Calculated properties

We ran r2SCAN+rVV10 on the reaction Si-N + H2O → Si-OH + H-N of one molecule with one Si-N bond in vitreous Si4O5N2 (at one 1.84 Å bond picked for a low transition state and for a low product, with the attacked Si bonded to 3 O and 1 N, and the leaving N to 3 Si at angles of 110° and 142° to the bond, before the molecule comes) (remark: a learned potential made the glass) and found that its Bader charge of the attacked Si is 3.19 e and its Bader charge of the leaving N is -2.26 e.
We ran ωB97X-D3(BJ) on gaseous CrO(OH)⁻ (quintet, anion of: hydroxooxochromium) and found that its harmonic wavenumber (mode 1 of 6 in ascending order) is 153 cm-1, its harmonic wavenumber (mode 2 of 6 in ascending order) is 292 cm-1, its harmonic wavenumber (mode 3 of 6 in ascending order) is 559 cm-1, its harmonic wavenumber (mode 4 of 6 in ascending order) is 580 cm-1, its harmonic wavenumber (mode 5 of 6 in ascending order) is 875 cm-1 and its harmonic wavenumber (mode 6 of 6 in ascending order) is 3888 cm-1.